DFT results

hafnium titanium oxide HfTi3O8 (Cm, No. 8), N_O (site 2 of 8), N doping level: 6.25% by HSE06+D3(BJ) (remark: doubtful) -> computed largest E_g near the Fermi energy 2.224 eV
magnesium manganese molybdenum nitride MgMnMo2N4 (P-3m1, No. 164), (11-20)-oriented surface, d_slab = 4.3 Å by PBEsol -> total magnetic moment per atom 0.19 μB per atom